{"compound": "molybdenum silicide MoSi2", "space_group": "I4/mmm", "system": "C11b phase, under uniaxial tensile stress along [001]", "method": "r2SCAN", "remark": "past the first instability in r2SCAN", "shortest Mo-Si distance (among the unstrained crystal's neighbours, at the highest stress) [Å]": 2.62, "longest Mo-Si distance (among the unstrained crystal's neighbours, at the highest stress) [Å]": 3.18, "shortest Si-Si distance (among the unstrained crystal's neighbours, at the highest stress) [Å]": 2.82, "longest Si-Si distance (among the unstrained crystal's neighbours, at the highest stress) [Å]": 2.83}